Simulation summary

| Crystal | Space group | System | Method | Remark | Result |
|---|---|---|---|---|---|
| low-density amorphous InGaZnO₄ (5.24 g/cm³) | - | H atom (neighbours In at 1.80 Å (which has 4 O), In at 2.22 Å (5 O); nearest O at 2.63 and 2.67 Å) at an O vacancy holding one H (charge +1; as H on metal; the missing O was bonded to 2 In and 2 Zn; nearest metals In at 2.0 Å, Zn at 2.2 Å, In at 2.2 Å, Zn at 2.3 Å and Ga at 3.4 Å) | HSE06 on r2SCAN geometries | such values missed their lab check, which had only other elements; a learned potential made the glass | C_Q(²H) 0.048 MHz; ηQ 0.26 |
| amorphous HfO₂ with 6.7×10¹⁴ OH/cm² | - | reaction C5H13O2Si* + H2O → C5H14O3Si + H* at a full inhibitor layer of trimethoxy(propyl)silane (bound by Si(nPr)(OMe)3 + H* → SiC5H13O2* + CH4O; 2.5 per nm²), in-plane cell area 1.19 nm², pressure of the gas 10 Pa | transition-state theory on rev-vdW-DF2//r2SCAN+rVV10 | r2SCAN+rVV10 missed its lab check on layers' densities and losses; a higher saddle may lie on the way; one patch of a glass that a learned potential made; the loss may only thin the layer; with estimated vibrations | common logarithm of the net per-site reaction rate in s⁻¹ at 150 °C, competition from other reactions ignored -9.6; common logarithm of the net per-site reaction rate in s⁻¹ at 250 °C, competition from other reactions ignored -7.7; common logarithm of the net per-site reaction rate in s⁻¹ at 350 °C, competition from other reactions ignored -6.4; common logarithm of the net per-site reaction rate in s⁻¹ at 450 °C, competition from other reactions ignored -5.4 |
| HN(CH3)2 adsorbed on Ru(10-11) | - | - | rev-vdW-DF2 | - | change in zero-point vibrational energy (ZPVE) upon adsorption 0.06 eV; net Bader charge of the adsorbate 0.11 e; work function shift on adsorption at 1 adsorbate per 0.93 nm² -1.16 eV; wavenumber of the stiffest harmonic adsorbate mode 3308 cm⁻¹ |
| otherwise H-terminated Si(110) | - | reaction CH3* + H* → CH4(g) (recombinative desorption) at two bonded surface atoms (Si-CH3 and Si-H), lateral cell area of 1.25 nm² | RPBE//r2SCAN+rVV10 | not checked against measurements | reaction energy ΔEr to the isolated products 1.31 eV; ΔEr to the adsorbed product state, prior to desorption 1.44 eV; desorption energy of the volatile product -0.13 eV |
| bare W(110) | - | reaction MoOF4 → MoF4* + O* at a full inhibitor layer of butanethiol (bound by BuSH → C4H9* + S* + ½ H2; 2.7 per nm²), less one molecule per cell,, 1.48 nm² cell | r2SCAN+rVV10 | - | dTS(Mo–O), reacting atoms 2.60 Å; dTS(Mo–W), reacting atoms 2.81 Å; dTS(O–W), reacting atoms 2.06 Å |
| monoclinic Hf₀.₅Zr₀.₅O₂, space group P21/c, with La on 12.5% and Ta on 12.5% of cation sites | - | relaxed lattice parameters and positions (zero stress), one Hf₁₂Zr₁₂La₄Ta₄O₆₄ SQS, no configurational averaging | GGA-PBEsol | not checked against measurements | ε∞ (mean) 5.24 |
| bare Mo(110) | - | reaction [C5H14NSi]* + HfCl4 → Cl* + [C5H14NSi]HfCl3* at a full inhibitor layer of (dimethylamino)trimethylsilane (bound by SiMe3(NMe2) → SiC5H14N* + ½ H2; 2.0 per nm²), 1.54 nm² cell | rev-vdW-DF2//r2SCAN+rVV10 | not checked against measurements | transition-state energy referenced to the reactants at infinite separation 0.57 eV; surface reaction barrier starting from the adsorbed state 0.94 eV; reaction energy from the separated reactants to the adsorbed products 0.12 eV |
| NiSi | Pnma | H at an interstitial site, at 1 bar H₂, assuming no compound formation | r2SCAN meta-GGA | not checked against measurements | log10 of the hydrogen solubility (atoms per host atom) at 100 °C -17.3; log10 of the hydrogen solubility (atoms per host atom) at 400 °C -11.2; log10 of the hydrogen solubility (atoms per host atom) at 800 °C -8.3 |
| bare Cu(111) as against amorphous HfO₂ with 6.7 × 10¹⁴ OH/cm² | - | initial uptake of tetrakis(tert-butoxo)hafnium after the inhibitor pyridine (100 Pa; a full layer wherever it stays), gas-phase precursor at a pressure of 10 Pa | transition-state theory on rev-vdW-DF2//r2SCAN+rVV10 (no better than guessing on published processes) | this method missed its lab check on sticking probabilities; first steps on ideal surfaces, not a film's selectivity; one patch of a glass that a learned potential made; this approach missed its lab check on selectivity; uptake on Cu(111) is rough | log10 of the ratio of the uptake rate on Cu(111) to that on HfO₂ at 150 °C -5.1 |
| amorphous InGaZnO_x (In/Ga/Zn molar ratio 3/2/1) | - | In atom (neighbours O at 2.04, 2.08, 2.11 and 2.13 Å; nearest metal Ga at 3.24 Å; 5.83 Å from the defect) at an O vacancy (charge +1; the missing O was bonded to 1 In, 1 Ga and 1 Zn; nearest metals In at 2.2 Å, Ga at 2.5 Å, Zn at 2.6 Å, Zn at 2.7 Å and In at 3.4 Å) | LAK on r2SCAN geometries | not checked against measurements; a learned potential made the glass; it may ionize in a larger cell; the isotropic part lacks core polarization; this form is never the stable one in HSE06 | Fermi contact term for ¹¹⁵In 177 MHz; ¹¹⁵In A-tensor principal value (smallest by absolute value) 176 MHz; intermediate-magnitude principal value of the ¹¹⁵In hyperfine tensor 177 MHz; strongest principal hyperfine coupling to the indium-115 nucleus 179 MHz |
| gaseous PtMe2 | - | name: dimethylplatinum | ωB97M-V//ωB97X-D3(BJ) | not checked against measurements | ionisation energy (vertical) 8.32 eV; adiabatic IP 8.29 eV; electron affinity (adiabatic) 0.95 eV |
| TiSi | Pnma | V_TiV_Si | r2SCAN meta-GGA | not checked against measurements; uses lower magnetic states in which it wasn't relaxed | ΔVm along a -2.8 Å3; effective attempt frequency ν* from the Vineyard formula, a direction 530 THz; absolute value of the saddle-point imaginary phonon frequency for diffusion along a 4.9 THz |
| SiH2N(C(CH3)(NCH3))(CH3) adsorbed on Si-terminated IrSi(011) (axes b < a < c) | - | - | rev-vdW-DF2 | - | shortest N-Si distance (adsorbate N, surface Si) 1.85 Å; shortest Si-Ir distance (adsorbate Si, surface Ir) 2.33 Å; shortest H-Ir distance (adsorbate H, surface Ir) 1.75 Å; maximum C-N bond length within the adsorbate 1.47 Å; length of the C–C bond in the adsorbed state 1.50 Å; internal N-Si bond length of the adsorbate 1.83 Å |
| β-Si₃N₄(0001) (NH₂: 6.0 nm⁻², NH: 6.0 nm⁻²) | - | etch step (*N)2(*NH)SiCl + HF(g) → (*N)2SiClF···*NH2 (HF adding across the Si-N back bond (to *NH)), 1.50 nm² slab model | HSE06-D3(BJ)//r2SCAN+rVV10 | not checked against measurements | binding energy of the reactant to the surface (negative if bound) -0.70 eV; energy of reaction (infinitely separated reactants to product) 0.35 eV; E(product) − E(separated reactants) at the best site found 0.30 eV |
| the gas-phase dissociation BCl3(py) → BCl2(py) + Cl | - | py: pyridine | r2SCAN-D4//ωB97X-D3(BJ) | not checked against measurements | bond dissociation energy at 0 K 3.53 eV |
| gas-phase dissociative electron attachment e⁻ + Co(allyl)(CO)2 → Co(CO)2⁻ + allyl | - | - | r2SCAN-D4//ωB97X-D3(BJ) | not checked against measurements; the double hybrid and the other functionals disagree; a ground state's spin is unsure | 0 K thermochemical threshold energy 1.76 eV |
| gas-phase dissociative ionization e⁻ + pyrrolidine → NC4H8⁺ (rearranged) + H + 2 e⁻ | - | - | CCSD(T)//ωB97X-D3(BJ) | - | 0 K thermochemical threshold energy 9.09 eV |
| ZrO₂ in the tetragonal P42/nmc structure with Mn replacing 9.38% of the cations, charge-balanced by vacancies on 4.69% of the O sites | - | relaxed lattice parameters and positions (zero stress), one Zr₂₉Mn₃O₆₁ SQS, no configurational averaging | HSE06 hybrid DFT | not checked against measurements; an electronic state is unsure | ε∞ (mean) 4.64 |
| alpha-Al₂O₃ | - | Ag at an interstitial site, in the energetically most favorable arrangement on its migration route | r2SCAN meta-GGA | a rival form or path lies close; the supercell may bias an open shell's anisotropy; not checked against measurements | lowest eigenvalue of the elastic dipole tensor in charge state +2, with the Fermi level at the VBM (positive for lattice expansion) 20.1 eV; intermediate principal double-force moment of the defect (elastic dipole, positive = expansive), charge +2, Fermi level at the top of the valence band 27.9 eV; largest elastic dipole eigenvalue at charge +2, Fermi energy at the valence-band maximum (positive if the lattice expands) 55.5 eV |
| gas-phase silylation reaction TaF₅ + Si₂Cl₆ → Ta(SiCl₃)F₄ + SiCl₃F | - | - | transition-state theory with Eckart tunneling on ωB97M-V//ωB97X-D3(BJ) | not checked against measurements | common logarithm of the high-pressure limiting rate coefficient in cm³ molecule⁻¹ s⁻¹ at 100 °C -32.6; common logarithm of the high-pressure limiting rate coefficient in cm³ molecule⁻¹ s⁻¹ at 200 °C -29.0; common logarithm of the high-pressure limiting rate coefficient in cm³ molecule⁻¹ s⁻¹ at 300 °C -26.6; common logarithm of the high-pressure limiting rate coefficient in cm³ molecule⁻¹ s⁻¹ at 400 °C -24.8 |
| rutile TiO₂ | - | Pd-for-Ti substitution | r2SCAN meta-GGA | the spin is unsure | number of unpaired electrons per defect of charge 0 0.0; number of unpaired electrons per defect of charge -1 1; number of unpaired electrons per defect of charge -2 2; μ_Pd in the PAW sphere at defect charge state q = -1 0.56 Bohr magnetons; μ_Pd in the PAW sphere at defect charge state q = -2 1.22 Bohr magnetons |
| gas-phase dissociation AlCl(NMe3) → Al(NMe3) + Cl | - | - | ωB97M-V//ωB97X-D3(BJ) | not checked against measurements | bond dissociation energy at 0 K 5.33 eV |
| polar orthorhombic HfO₂ (space group Pca2_1) with 6.25% of the cations replaced by Y and 6.25% by Ta | - | zero external stress, one special quasi-random Hf₂₈Y₂Ta₂O₆₄ cell, domain-wall-free switching with interchange of the spacer and polar layers | HSE06 on r2SCAN+rVV10 geometries | not checked against measurements; may be too low, as this method's own top may lie elsewhere; another path to the same state is lower | energy barrier to polarisation reversal, ΔEb 36.7 meV per formula unit |
| the reaction Al(C2H5)3* → Al(C2H5)2* + C2H5* on Al-terminated θ-CuAl2(001) precovered with 1.1 acac per nm² | - | 1.83 nm² cell, acac: acetylacetonate | optB88-vdW//rev-vdW-DF2 | the same calculation in rev-vdW-DF2 missed its lab check on clean surfaces' barriers; the clean surface's cell may differ in width | TS energy shift, covered minus clean surface, gas-referenced -0.24 eV |